Task: estimate the transition-state theory on HSE06-D3(BJ)//r²SCAN+rVV10 result for the reaction MoOCl4 → MoOCl3* + Cl* on aminated m-HfO2(001) with 3.8 bridging NH2/nm² and 3.8 bridging OH/nm² (1.06 nm² cell, gas at 10 Pa) (remark: r2SCAN+rVV10 missed its lab check on sticking probabilities; the saddle may be that of another motion; the slab has a lower form).
Answer: log10 of the rate constant of the reaction from the adsorbed state in s⁻¹ (250 °C) 11.3